a-InGaZnO4 model prepared by cooling at 3 K/ps, H atom (neighbours Zn at 1.53 Å (which has 4 O); nearest O at 2.62 and 2.73 Å) at an O vacancy holding two H (charge 0; as two H on metals; the missing O was bonded to 2 In and 1 Ga; nearest metals Ga at 1.9 Å, In at 2.0 Å, In at 2.5 Å, Zn at 3.1 Å and Ga at 3.4 Å) | r2SCAN (remark: such values missed their lab check, which had only other elements; a learned potential made the glass) | ²H quadrupole coupling constant C_Q: 0.077 MHz | asymmetry parameter η of the electric field gradient tensor: 0.06